With r2SCAN shifted to the HSE06 gap, we obtain for orthorhombic Eu2ThH8 in #71 a long-wavelength limit of the optical refractive index n_∞ of 2.97, an ion-clamped dielectric constant of 8.81, an optical constant n at 589 nm of 2.00, a birefringence Δn at long wavelengths of 0.327, a birefringence (λ = 589 nm) of 0.478 and a photon energy at which the direct absorption coefficient reaches 1 μm⁻¹ of 1.25 eV.

Calculations on Na6GaP3 in P-1 with r2SCAN shifted to the HSE06 gap yield a long-wavelength limit of the optical refractive index n_∞ of 2.53, an ion-clamped dielectric constant of 6.40, an optical constant n at 589 nm of 3.01, a birefringence Δn at long wavelengths of 0.339, a birefringence (λ = 589 nm) of 0.568 and a photon energy at which the direct absorption coefficient reaches 1 μm⁻¹ of 1.85 eV.

Calculations on triclinic C8H10N4O4S in #2 with r2SCAN+rVV10 shifted to the HSE06 gap yield a long-wavelength limit of the optical refractive index n_∞ of 1.86, an ion-clamped dielectric constant of 3.45, an optical constant n at 589 nm of 1.95, a birefringence Δn at long wavelengths of 0.424, a birefringence (λ = 589 nm) of 0.520 and a photon energy at which the direct absorption coefficient reaches 1 μm⁻¹ of 2.56 eV.

Calculations on triclinic C16H16N2S2 in #2 with r2SCAN+rVV10 shifted to the HSE06 gap yield a long-wavelength limit of the optical refractive index n_∞ of 1.83, an ion-clamped dielectric constant of 3.36, an optical constant n at 589 nm of 1.90, a birefringence Δn at long wavelengths of 0.323, a birefringence (λ = 589 nm) of 0.373 and a ν_d of 17.

Calculations on monoclinic CsAgBeCl4 in #11 with r2SCAN+rVV10 shifted to the HSE06 gap yield a long-wavelength limit of the optical refractive index n_∞ of 1.75, an ion-clamped dielectric constant of 3.06, an optical constant n at 589 nm of 1.77, a birefringence Δn at long wavelengths of 0.028, a birefringence (λ = 589 nm) of 0.030 and a ν_d of 47.

With r2SCAN shifted to the HSE06 gap, we obtain for monoclinic ordered Rb0.5Na0.5OsO4 in #12 a long-wavelength limit of the optical refractive index n_∞ of 1.84, an ion-clamped dielectric constant of 3.39, an optical constant n at 589 nm of 1.69, a birefringence Δn at long wavelengths of 0.036, a birefringence (λ = 589 nm) of 0.346 and a photon energy at which the direct absorption coefficient reaches 1 μm⁻¹ of 1.54 eV.

Calculations on monoclinic NaCeO(PO4) in #15 with r2SCAN shifted to the HSE06 gap yield a long-wavelength limit of the optical refractive index n_∞ of 1.77, an ion-clamped dielectric constant of 3.14, an optical constant n at 589 nm of 1.81, a birefringence Δn at long wavelengths of 0.188, a birefringence (λ = 589 nm) of 0.207 and a ν_d of 25.

With r2SCAN shifted to the HSE06 gap, we obtain for trigonal BiCdNpO6 in #163 a long-wavelength limit of the optical refractive index n_∞ of 2.40, an ion-clamped dielectric constant of 5.77, an optical constant n at 589 nm of 2.59, a birefringence Δn at long wavelengths of 0.048, a birefringence (λ = 589 nm) of 0.032 and a photon energy at which the direct absorption coefficient reaches 1 μm⁻¹ of 2.84 eV.